First-principles data

K2AgFeF6 (space group R-3, #148) / HSE06 / theoretical E_gap 3.54 eV
Sc2Ti4Si3N3 (space group C2/c, #15) / r2SCAN / average partial charge on scandium by Bader partitioning 1.60 e / average partial charge on titanium by Bader partitioning 1.50 e / average partial charge on silicon by Bader partitioning -1.18 e / average partial charge on nitrogen by Bader partitioning -1.89 e